## Ca6Ga2N (space group Fm-3m)
DFT (r2SCAN) results
logarithmic volume derivative of the magnetic moment: -1.30
modulus of hydrostatic compression: 34.8 GPa

## B2P2N2Br4Cl6 (space group Cmce)
r²SCAN+rVV10 results
electron effective mass along [100]: 2.9 m₀
effective mass of electrons along the crystallographic b axis: 4.7 m₀
effective electron mass in the c direction: 16 m₀

## K3CeSc2S6 (space group C2/m)
DFT (r2SCAN) results
ΔEf: -2.05 eV/atom

## K2Li2PuS4 (space group C2/m)
DFT (r2SCAN) results
Pu spin moment magnitude (with SOC): 3.80 Bohr magnetons